Simulation summary

- GaN in P6_3mc, no. 186, struck N lattice atom, wurtzite structure, bonded to 4 Ga, 192-atom cell at 0 K, kicked about 3° off the line of one of its bonds, away from that neighbour, 68° from pointing at a bonded neighbour, 107° from the c axis, on a line that passes 1.4 Å from the N atom 4.3 Å ahead, one trajectory after a recoil of 17.2 eV: r²SCAN molecular dynamics residual Ga vacancy count 0.00, residual N vacancy count 1, number of displaced atoms remaining (interstitial, off-site or antisite) 2, N_repl (same-species replacements) 0.00, final displacement of the primary knock-on atom 4.4 angstrom